{"compound": "SrCuIn3", "space_group": "No. 107", "method": "PET-MAD-S 1.6 (machine-learned potential)", "formation enthalpy [eV/atom]": -0.4}
{"compound": "Bi2Sb4O8Se", "space_group": "No. 2", "method": "DFT-r2SCAN", "formation enthalpy [eV/atom]": -1.2}